First-principles data

Cs₃Nb₂Cl₉(0001) (space group #194), top layer Cs, then 3 Cl by r²SCAN+rVV10 => magnetization integrated within the sphere around each topmost Nb atom 0.54 Bohr magnetons
NbBO₄(1 1 0) (space group #141), top layer 2 O, then NbB, from the bulk band edges by HSE06 => CBM depth below vacuum 5.0 eV
Y4GeN3 (space group P63/mmc), (21-30) surface, ending in Ge (out of Y2GeN2) over 2 Y (out of Y4N2), 2 N (out of Y2GeN2), Y2Ge (out of Y2GeN2), Y2N2 (out of Y4N2), Y2N2 (out of Y2GeN2) and Y2GeN2 by r²SCAN => isotropic part of the surface stress tensor (positive for tension) 0.5 N/m
Ca₃AsCl₃ (space group #221), O replacing Cl by r²SCAN+rVV10 with HSE06 band edges (remark: further charges may be stable) => unpaired-electron count n_unp at a net charge of 0 1, unpaired-electron count n_unp at a net charge of -1 0.00